Within rigid-ion Morse (force field), ZrTi2O6 in Cm (remark: doubtful) is found to have a volume per atom of 12 A^3/atom.